- amorphous SiO2 with 4.1 OH per nm², surface O atom (bonded to Si, and to Si of the adsorbate; 0.4 Å below the adsorbate-free surface's top heavy atom) beside the adsorbed product of the step O-Si(nPr)Cl2* + H2O → O-Si(nPr)Cl(OH)* + HCl (earlier: Si(nPr)Cl3 binds at O-H and loses Cl as HCl), coverage 0.69 per nm²: r2SCAN+rVV10 (remark: one small patch, and a learned potential made the glass; the surface is metastable, as it has a lower form; the product may have lower forms) r(O-Si) 1.61 Å, O(surface)-Si(adsorbate) bond distance 1.62 Å
- H_i near the a-HfO2/a-Al2O3 interface, d = 4.5 Å from interface 2 into a-HfO2, bonding: 1 O (q = +1), 2 Hf (q = -1): hybrid DFT (HSE06) (remark: one site in one model; the H stays a proton, with its electrons on the stack's own atoms; this method missed its lab check) isotropic Hf-177 hyperfine coupling constant of the atom with the largest spin density, charge state 0 163.2 MHz
- a shorted capacitor of tetragonal (P4mm) BaTiO3 (001) between Co-ended CoAl(001) electrodes, 17 cation planes thick, ending in BaO, CsCl-type CoAl strained to fit the film, abrupt single-domain model, planes counted from the interface that the polarization points away from: r2SCAN+rVV10 (remark: not checked against measurements) average Bader charge of the cations in cation plane 1 1.43 e, average Bader charge of the cations in cation plane 2 2.29 e, average Bader charge of the cations in cation plane 3 1.56 e, average Bader charge of the cations in cation plane 4 2.30 e, average Bader charge of the cations in cation plane 5 1.56 e, average Bader charge of the cations in cation plane 6 2.30 e
- bare W(110), tetrakis(dimethylamido)hafnium adsorbed on a full inhibitor layer of methoxytrimethylsilane (bound by SiMe3(OMe) → SiC4H11O* + ½ H2; 2.7 per nm²), 1.48 nm² cell: r2SCAN+rVV10 (remark: not checked against measurements) energy change on adsorption of the intact molecule (negative if bound) -0.66 eV
- bare monoclinic HfO2(001), etch step SF6(g) → 2 F (each on 2 Hf) + SF4 (on 1 O) (SF6 breaking its S-F bond), 1.06 nm² cell: RPBE//r2SCAN+rVV10 (remark: not checked against measurements; the surface is metastable, as it has a lower form) adsorption energy before reaction (negative if bound) 0.40 eV, ΔE_rxn (separated reactants → product) -2.21 eV
- the reaction RuO(dmbd)* → RuO* + dmbd* on Ru(0001), dmbd: 2,3-dimethylbutadiene: harmonic transition-state theory on RPBE//rev-vdW-DF2 (remark: the barrier may be too low, as DFT didn't follow the whole path; DFT didn't follow the whole path; an earlier saddle may be higher) log10(k_f/s⁻¹) at 200 °C -2.8, log10(k_f/s⁻¹) at 300 °C -0.3, log10(k_f/s⁻¹) at 400 °C 1.4, log10 of the reverse rate constant in s⁻¹ at 300 °C, per site at unit coverages 0.0
- amorphous In-Ga-Zn oxide (In:Ga:Zn = 4:1:1), Ga atom (bonded to 4 O; 3.31 Å from the defect) at an O vacancy holding one H (charge +1; as H on metal; the missing O was bonded to 3 In and 1 Ga; nearest metals In at 2.2 Å, In at 2.3 Å, Zn at 2.8 Å, In at 2.8 Å and Ga at 3.3 Å): DFT (r2SCAN) (remark: not checked against measurements; a learned potential made the glass; without the cell's charged background, about 0.2 eV higher per unit of positive charge; with the core hole its sign may differ) Ga 1s binding energy shift without final-state effects, relative to the Ga average in the defect-free film -0.07 eV, initial-state gallium 1s core-electron binding energy minus that of the same atom without the defect -0.06 eV
- a Se vacancy with added F near the interface of amorphous HfO2 on monolayer WSe2, 1.6 Å into the monolayer WSe2 from interface 1: HSE06+D3(BJ) (remark: one site in one model; its depth differs with its charge) net spin magnetic moment in charge state -1 0.00 Bohr magnetons, closest-neighbor bond length of the F atom, to Hf, charge state -1 1.938 Å, IAO partial charge on F (charge state -1) -0.54 e
- H adsorbed on clean Pt(111), coverage 1.2 nm⁻², reaction 1/2 H2(g) → H(surface), 0.80 nm² supercell: rev-vdW-DF2//r2SCAN+rVV10 (remark: r2SCAN+rVV10 missed its lab check; r2SCAN+rVV10's magnetism here may be an artefact) mean energy of reaction for building up this coverage from zero -0.51 eV
- H2 adsorbed on hydroxylated anatase TiO2(001), with 4.7 terminal OH per nm², coverage 0.78 per nm², intact: ωB97M-V//r2SCAN+rVV10 (remark: not checked against measurements; the real surface's reconstruction is left out) binding energy to the surface (negative if bound) -0.09 eV
- dissociation of adsorbed H2O into adsorbed OH and an adsorbed H atom on Al-terminated γ-TiAl(110): optB88-vdW//rev-vdW-DF2 (remark: the same calculation in rev-vdW-DF2 missed its lab check) transition-state energy relative to the adsorbed reactant 0.33 eV, apparent activation barrier, referenced to the gas-phase reactant -0.21 eV
- gas-phase reaction MoOF4 + HOSiH2OSiH2OH → Mo(OSiH2OSiH2OH)(OH)F4, path: proton relay through the neighboring OH; second reactant: a molecular model of a pair of neighbouring silanols; surface modeled: silica: ωB97X-D3(BJ) entropy change from separated reactants to the transition state on the singlet potential energy surface at 298 K and 1 bar -213.6 J/(mol K), change in zero-point energy on going from the free reactants to the singlet transition state 2.8 kJ mol⁻¹
- InGaZnO4 quenched into the amorphous state at 3 K ps⁻¹, In atom (bonded to 6 O at 2.06 to 2.30 Å), no defects, quench #3: LAK on r2SCAN geometries (remark: such values missed their lab check, which had only other elements; a learned potential made the glass) quadrupole coupling constant C_Q of ¹¹⁵In -179 MHz
- Al2O3, knocked-on oxygen atom, structure: corundum, PKA coordination: 4 Al, cell: 190 atoms, temperature: 0 K, recoil angle to [10-10]: ~3°, angle from head-on to a bonded neighbor: 39°, impact parameter: 0.2 Å (O atom 2.9 Å ahead), recoil energy: 56.3 eV, one trajectory: RPBE on r2SCAN geometries (remark: not checked against measurements) trajectory's peak potential energy above that of the defect-free crystal 39.39 eV
- zinc-blende AsGa (F-43m, #216), Ti-on-Ga substitution, charge-state-specific ground-state geometry: hybrid DFT (HSE06) thermodynamic transition level ε(+1/0) relative to the valence band maximum at a hydrostatic volumetric strain of -1.5% 0.296 eV, thermodynamic transition level ε(+1/0) relative to the valence band maximum at a hydrostatic volumetric strain of +1.5% 0.284 eV, E_v-referenced +1/0 charge-state transition energy at -2% biaxial strain in the (001) plane, most favourable orientation 0.180 eV, E_v-referenced +1/0 charge-state transition energy at +2% biaxial strain in the (001) plane, most favourable orientation 0.118 eV, thermodynamic transition level (+1/0) relative to the valence band maximum, uniaxial stress along [110] giving -1% strain, energetically preferred orientation 0.224 eV, thermodynamic transition level (+1/0) relative to the valence band maximum, uniaxial stress along [110] giving +1% strain, energetically preferred orientation 0.250 eV
- pseudomorphic Cu overlayer on Mo(100), 1 ML coverage: r2SCAN+rVV10 (remark: the slab's magnetism may be an artefact) WF 4.81 eV, shortest bond from the contact layer to a substrate Mo atom 2.62 Å, Bader charge q per atom, first atomic layer -0.29 e, absolute Hirshfeld spin moment per atom of the top layer 0.04 Bohr magnetons, top-layer ε_d relative to E_F -2.47 eV